Crystal, Space group, Case, observed, Functional, Remark, Result
Ge2SSe, "Pmn21, no. 31", -, -, PW91, -, hole mass (harmonic mean over directions) 0.299 m_e
SbInSe2Te, "R3m, no. 160", -, -, PBE+D3(BJ), -, energy of formation -0.29 eV per atom
Nb2AsP, "Pc, no. 7", uniaxial [100] strain of -1.5%, -, PET-OMAD-S (machine-learned potential), -, "energy relative to the unstrained cell 3.641 meV/atom; uniaxial stress, positive in tension -4.705 GPa"
NbSi4C3Ge2, "P3m1, no. 156", -, -, SCAN, -, density of states within about 0.2 eV of the Fermi level 0.349 states/eV per atom
CsLiPb2Cl6, "P4/mmm, no. 123", at a pressure of 3 GPa, -, PBE, -, computed band gap 2.13 eV
CoPt3Ge4, "Pm, no. 6", +0.75% (001) biaxial strain, -, r2SCAN, "doubtful: the average over energy may be far from the value at the Fermi level itself, and can even change the other way", density of states within about 0.2 eV of the Fermi level 0.323 states/eV per atom
wurtzite MgTe, P63mc, +3% uniaxial strain along [1-100], -, PBEsol, without LO-TO splitting, top optical phonon 257 cm⁻¹
Bi3SbSe3Te3, "Pm, no. 6", -, -, PBE+D3(BJ), -, lattice constant a 7.348 Å; lattice constant b 4.243 Å; lattice constant c 10.03 Å; density 7.488 g/cm³; mean distance to the nearest neighbour 2.919 Å; β of the conventional cell 104.0 °
In3Se2S, Cm, -1% biaxial strain in the (100) plane, -, LDA, -, volume 26.8 Å³ per atom
B2NP, "Cm, no. 8", -, -, SevenNet-0+D3(BJ) (machine-learned potential), -, lowest optical phonon at the zone centre (negative if imaginary) 191.3 cm⁻¹
CeBC, "I4mm, no. 107", -, -, LDA, -, volume 15.0 Å³ per atom
TaPtSi, F-43m, on the lattice of TaNiSi, -, MS2, -, density of states within about 0.2 eV of the Fermi level 0.930 states/eV per atom; mean Fermi velocity 3.335 10⁵ m/s
Cu6ZnBi, "Pmm2, no. 25", -2% (010) biaxial strain, -, LDA, -, density of states within about 0.2 eV of the Fermi level 0.287 states/eV per atom
MnSe, F-43m, spins alternating (001) planes, MnSe (Fm-3m): density = 5.55 g/cm³ (288 K), LDA, -, density 5.172 g/cm³; mean distance to the nearest neighbour 2.409 Å
HfSn2GeO8, "Imm2, no. 44", -, -, GLLB-SC, -, mean electron mass 0.31 electron masses
ZrOS, P-4m2, -, -, PBEsol, -, computed band gap 1.35 eV
NbSe2Br2, "C2/m, no. 12", "+3.6% biaxial strain parallel to (001), zero out-of-plane strain", -, PBE, doubtful, hole mass (harmonic mean over directions) 1.568 m_e
Na3Cl2Br, P-6m2, -1.5% biaxial strain in the (0001) plane, -, SevenNet-0 (machine-learned potential), -, volume 24.2 Å³ per atom
Mn2ZrTiO6, "R3, no. 146", -, -, PBEsol, not the ground state, computed band gap 0.34 eV
InAlZnO4, R3m, +2% biaxial strain in the (0001) plane, -, PBE, -, computed band gap 1.64 eV
VOCl (vanadium(III) oxide chloride), -, "two-dimensional structure, under an in-plane biaxial strain of +2%", -, vdW-DF-C09, -, work function 5.43 eV
Pt3NiSiGe3, "Pm, no. 6", -, -, PBEsol, -, volume 15.1 Å³ per atom
ZrGe2SiO8, "C2, no. 5", -1.5% (001) biaxial strain, -, PBE, -, "energy relative to the unstrained cell 0.582 meV/atom; mean in-plane stress, positive in tension -0.344 GPa"
AlB3N3P, "Cm, no. 8", +3% (001) biaxial strain, -, GFN1-xTB (tight binding), -, "energy relative to the unstrained cell 16.74 meV/atom; mean in-plane stress, positive in tension 8.282 GPa"